| Crystal | Symmetry | Theory | Ionization potential from the HSE06 hybrid functional [eV] | E_vac − E_CBM (HSE06, most stable face) [eV] |
|---|---|---|---|---|
| (100)-oriented F4MgSn surface | No. 5 | HSE06, as a correction to r²SCAN+rVV10 | 6.62 | 2.10 |